{"compound": "*Ta(NH)Br3 + *H → *Ta(NH)Br2 + *HBr step over N-terminated ε-phase TaN(10-11)", "method": "harmonic transition-state theory on rev-vdW-DF2", "remark": "this method missed its lab check on barriers; the path's real top is probably higher; only an estimate, as no saddle converged", "log10 of the site-normalized forward rate constant in s⁻¹ at unit coverages, 200 °C": -6.0, "log10 of the site-normalized forward rate constant in s⁻¹ at unit coverages, 300 °C": -2.5, "log10 of the site-normalized forward rate constant in s⁻¹ at unit coverages, 400 °C": 0.0, "log10 of the reverse rate constant in s⁻¹ at 300 °C, per site at unit coverages": 11.1}
{"compound": "vapor-phase conversion of Ti(CH3)Cl3 and CH3 into Ti(CH2)Cl3 and CH4 by an abstraction mechanism", "method": "ωB97X-D3(BJ)", "entropy change of the reaction at 298 K and 1 bar [J/(mol K)]": 17.6, "reaction zero-point energy change ΔE_ZPE [kJ/mol]": 5.5}